Simulation summary

Calculations on C<sub>2</sub>H<sub>2</sub> adsorbed on Cl-terminated Si(100)-(2×1) with one Cl per dimer atom (coverage 0.85 per nm², reacted: C2H2Cl (with Cl from the surface, on Si)) with RPBE-D3//r2SCAN+rVV10 (remark: not checked against measurements; other products may be lower) yield an energy change on reactive adsorption of the gas-phase molecule (negative if exothermic) of -0.78 eV.
With RPBE-D3//r2SCAN+rVV10, we obtain for atomic H adsorbed on amorphous SiO2 with 2.1 OSiMe3 and 2.1 OH per nm² (coverage 0.69 per nm², reacted: CH4 (with CH3 from the surface, unbound)) (remark: not checked against measurements; one small patch, and a learned potential made the glass; the surface is metastable, as it has a lower form; other products may be lower) an energy change on reactive adsorption of the gas-phase molecule (negative if exothermic) of -0.98 eV.